Calculated properties

LC-ωPBE-D3(BJ)/SMD//B3LYP-D4 predicts that the aqueous cleavage of the Sn-O bond of Sn(OH)3-OIn(OH)2(H2O) (a cluster model of an oxide of In, Ga, Zn or Sn, such as IGZO or ITO) by HCl (3 further explicit waters, etchant at 1 mol/L, its parts already together, a path on which the metal first binds the new group) (remark: this method missed its lab check; includes the metal's uptake of water; the metal may hold too few waters; forms with a further bridge, which can be much lower, were left out) has a ΔG‡(TS2) with respect to the separated reactants for Sn–O bond scission at 25 °C of -91.4 kJ mol⁻¹ and a ΔG<sub>PC</sub> relative to isolated reactants (T = 25 °C) of -110.3 kJ mol⁻¹.